Calculated properties

| Compound | System | Method | Remark | net Rh gain per ALD cycle at a substrate temperature of 300 °C [atoms/nm²] | net Rh gain per ALD cycle at a substrate temperature of 400 °C [atoms/nm²] |
|---|---|---|---|---|---|
| thermal ALD of Rh on Rh(111) using sequential pulses of CpRh(cod), NH₃ and H₂ | doses: 10 Pa for 2 s then 100 Pa for 10 s then 100 Pa for 10 s, with 5 s purges, cod: 1,5-cyclooctadiene | a mean-field microkinetic model on r2SCAN+rVV10//rev-vdW-DF2 (worse than guessing on published processes) | this model missed its lab check; the model has no sink for the precursor's carbon, so any that stays limits growth; the slab's lower magnetic state isn't used; self-limited growth | 1.4 | 1.4 |